Computed values

We ran MACE-MPA-0 (machine-learned potential) on orthorhombic InAu₂Sb [Pmmn] and found that its bulk modulus K is 75 GPa. We ran rev-vdW-DF2 on the neutral Lu vacancy (VLu) in monoclinic Li₃LuBr₆ [C2] (50-atom cell, chemical potentials of the pure elements) (remark: doubtful: it includes the strain energy of another functional's geometry) and found that its defect formation energy is 10.23 eV. We ran DFT (r2SCAN) on the neutral Ge vacancy (VGe) (site 2 of 3) in tetragonal La₂PdCu₃Ge₄ [P-4m2] (30-atom host supercell) and found that its average outward relaxation of the first-neighbor shell around the defect is 0.063 Å and its displacement d_max of the most displaced host atom is 0.077 Å. When the (11-20) surface of Ga2Al2NP3 [R3m] (7.3 Å film) is calculated with DFT (PBEsol), the electron affinity (EA) is 4.01 eV. When a (10-10)-oriented surface of hexagonal ZrNi₂Sn [P6₃/mmc] (3.7 Å thick film) is calculated with hybrid DFT (HSE06), the density of states N(E) averaged over approximately EF ± 0.2 eV is 0.414 states/eV per atom. We ran hybrid DFT (HSE06) on a neutral native Sn interstitial (Snᵢ) in triclinic SnGe₁₃ [P1] (supercell size: 28 atoms, chemical potential limit: Sn-rich) (remark: doubtful: it includes the strain energy of another functional's geometry) and found that its defect formation energy is 4.28 eV. We ran DFT (PBEsol) on a Re-for-Te substitution (ReTe) in α-TeO₂ (substituted fraction x = 1/8) and found that its net spin magnetic moment per cell is 3 μ_B. When a (001)-oriented surface of tetragonal Sc₅Sb₄S [I4/mmm] (14.2 Å thick film) is calculated with DFT (r2SCAN), the calculated VBM–CBM gap is 0.00 eV.